Simulation summary

## orthorhombic EuI3Tl in Cmcm
r2SCAN+rVV10 results
remark: the magnetic order is undecided
largest atom-resolved magnetic moment: 6.92 Bohr magnetons
magnetization: 0.40 T
energy gain of the FM state over the most stable alternative spin configuration: 0.0 meV per magnetic atom

## orthorhombic BiCa4Co5Y8 in Immm
r²SCAN results
largest atom-resolved magnetic moment: 1.67 Bohr magnetons
magnetization: 0.00 T
absolute spin polarisation at the Fermi level: 0.0 %
energy gain of the FM state over the most stable alternative spin configuration: -25 meV per magnetic atom